Simulation summary

compound  space group  functional  remark  ΔHf [eV/atom]
rhombohedral In4Al3Sb7  R3m, No. 160  PBEsol  -  -0.08
Sc4In2O  I4/mmm  HSE06  doubtful: it includes the strain energy of another functional's geometry  -1.22
tetragonal BaZnCd3  I4mm, No. 107  r2SCAN+SOC  -  -0.27
tetragonal EuIr2Ge2  I4/mmm, No. 139  MS-PBEl  doubtful: it includes the strain energy of another functional's geometry  -0.74